At the DD-PBE0 on HSE06 geometries level, a pair made of Zn incorporated on the Ga sublattice and an As vacancy in GaAs (charge +1, spin 1/2, about Cs symmetry, nucleus: As with 4 Ga at 2.45 to 2.47 Å, 2.45 Å from the atom with the most spin) (remark: this charge is never the stable one; the isotropic part lacks core polarization) shows a ⁷⁵As isotropic hyperfine coupling constant a_iso of 29.7 MHz and a b(⁷⁵As) (anisotropic hf term, A∥ = a + 2b) of 14.4 MHz.
According to HSE06-D3(BJ) on r²SCAN+rVV10 geometries, one Si atom on free-standing monolayer h-BN with an O-substituted single B vacancy (its 3 rim atoms replaced by O) (remark: r2SCAN+rVV10 missed the one such barrier measured; bonds of the sheet break open; the atom probably desorbs more easily than it passes; partly strain, at r2SCAN+rVV10's lattice constant) has a barrier height for translocation through the sheet starting from where it lands of 2.18 eV.
At the HSE06-D3(BJ)//r²SCAN+rVV10 level, the reaction SiCl2(g) → SiCl2* (addition to dangling bonds; the Si atom bridges the two sites) at the two atoms of one dimer (bare Si and bare Si) on otherwise H-covered 3C-SiC(001)-2×1 (1.52 nm² cell) (remark: not checked against measurements) shows a product energy referenced to the separated reactants of -3.06 eV.
At the r2SCAN level, a Ga atom (bonded to 4 O; 2.49 Å from the defect) at an O vacancy holding one H (charge -1; as H on metal; the missing O was bonded to 2 In and 2 Zn; nearest metals Zn at 1.7 Å, In at 1.8 Å, Zn at 2.0 Å, In at 2.4 Å and In at 3.5 Å) in amorphous In-Ga-Zn oxide (In:Ga:Zn = 2:1:3) (remark: such values missed their lab check; a learned potential made the glass; it may ionize in a larger cell; metals trap two of the electrons, and in HSE06 such forms are almost never as stable as charge +1) shows a NQCC C_Q for Ga-71 of 20.0 MHz and a quadrupolar asymmetry parameter ηQ of 0.77.
At the HSE06 on r²SCAN geometries level, a single W interstitial in amorphous SiOₓ, x = 1.5 (ensemble mean over amorphous models, lowest-energy site in each) (remark: not checked against measurements; the glass is a bond-switching model) shows an ε(2+/1+) − Ev of 0.43 eV and an ε(1+/0) − Ev of 0.97 eV.
According to r2SCAN, the recoil ejection of Cl from the surface of initially bare Ge(100), with buckled dimers (p(2×2)), then modified (added Cl: 6.3 per nm²) (kick along the outward normal to the Cl atom, which has 1 Cl-Ge bond to the surface and is outermost, 1.28 nm² cell at 0 K) (remark: this method missed its lab check on differences between elements' cohesive energies) has an energy required to fully detach neutral Cl without re-optimisation of any atomic positions of 3.52 eV.
According to PBEsol, the band of the rock of CH3 bonded to Si (mixed with the antisymmetric Si-C stretch of CH3 bonded to Si; the 2nd highest in wavenumber of 3 such; 2 modes per cell) at the reacting site before the step O-SiMe3* + InMe3 → O-InMe2* + SiMe4 (earlier: SiMe3(NMe2) binds at O-H and loses NMe2 as HNMe2) on hydroxylated α-cristobalite SiO2(101) (single silanols, 4.9 OH/nm²) (slab model with a cell area of 1.6 nm²) (remark: such values missed their lab check in r2SCAN+rVV10) has an intensity-weighted band center in the harmonic approximation of 740 cm-1.
At the optB88-vdW//rev-vdW-DF2 level, CH2CO on the (100) surface of iridium (remark: the same calculation in rev-vdW-DF2 missed its lab check on binding energies) shows a G_ads (harmonic), 10 Pa, 200 °C of -0.88 eV, a G_ads (harmonic), 10 Pa, 300 °C of -0.59 eV and a G_ads (harmonic), 10 Pa, 400 °C of -0.31 eV.